Computed values

crystal; symmetry; theory; unscreened Drude plasma energy [eV]; unscreened plasma energy (minimum over polarisation directions) [eV]; lowest bulk plasmon energy [eV]; localized surface plasmon resonance quality factor −ε_1/ε_2 at 633 nm; opaque-surface solar absorptance α_sol [%]; daylight transmittance of a 10 nm film [%]
orthorhombic Zr2RhZn; No. 38; DFT (r2SCAN); 2.78; 1.69; 14.79; 0.20; 40; 25